Computed values

Rb5AuSn4 [Cc] was studied in r²SCAN, where its calculated band-gap energy equals 1.15 eV.